DFT results

formula & symmetry & case & method & remark & result \\
\hline
orthorhombic Sb$_2$Se$_3$ & Pnma, orthorhombic & Al substitutional on Sb (AlSb), 4c Wyckoff site, 5 Se neighbors, mean distance 2.84 Å & r2SCAN+rVV10 with HSE06 band edges & a further charge may be stable & only stable charge 0.00 e \\
wurtzite ZnO(0001) film sandwiched between N-terminated TiN(111) electrodes under short-circuit conditions & - & film with 8 cation planes, rocksalt TiN coherently strained to it, no domain walls & LDA on r2SCAN+rVV10 geometries & the same calculation in r2SCAN+rVV10 missed its lab check; an electrode reconstructed; an interface reacted; a band edge may be pinned at the Fermi level; includes any change in the interface's bonding & change in the electron barrier on polarization switching (pointing away from the electrode minus toward it) 0.32 eV \\
AlH(CH$_3$)$_2$ on Al/Ni-terminated NiAl(110) at an EtCp precoverage of 3.0 per nm² & - & lateral cell area: 1.64 nm² & rev-vdW-DF2 & this method missed its lab check on clean surfaces & adsorption energy (negative if bound) -1.26 eV \\
HfN & Fm$\bar{3}$m, cubic & I trapped at a vacancy of Hf, I coordinated by 6 N and 12 Hf & r²SCAN & - & Bader charge of I -0.61 e; Bader volume of I 21.4 Å³ \\
an O vacancy with added H and F near the interface of nitrided SiO2 on the polar faces of 4H-SiC & - & 0.9 Å into the amorphous SiO2 from interface 1, the Si face, (0001), of 4H-SiC against nitrided SiO2 & TASK & one site in one model; the same calculation in HSE06 missed its lab check & transition level above valence band of 4H-SiC (+2/0) 0.13 eV \\
p(2×2) asymmetric-dimer reconstruction of clean Ge(100) & - & surface Ge atom (bonded to 3 Ge, and to I of the adsorbate; 0.7 Å below the adsorbate-free surface's top heavy atom; one of 4 alike) beside reacted SiI4 (split into I2Si (on Ge) and 2 × I (on Ge)), surface concentration Γ = 0.78 nm⁻² & r2SCAN+rVV10 & other products may be lower & shortest bond length Ge-Ge 2.47 Å; longest bond length Ge-Ge 2.51 Å; bond length Ge-I (to the adsorbate) 2.77 Å \\
a-InZnO (In:Zn = 5:1) & - & Zn atom (bonded to 5 O at 1.93 to 2.14 Å), defect-free, melt-quenched sample 4 & r2SCAN with semicore states & such values missed their lab check; a learned potential made the glass & quadrupole coupling C_Q of ⁶⁷Zn -13.4 MHz \\
OH adsorbate on Ir(111) precovered with acetylacetonate (acac) at an areal density of 1.9 nm⁻² & - & 1.61 nm² cell, acac: acetylacetonate & RPBE//rev-vdW-DF2 & the same calculation in rev-vdW-DF2 missed its lab check on clean surfaces; the clean surface's cell may differ in width & change in adsorption energy from the clean surface (positive if weaker) -0.13 eV \\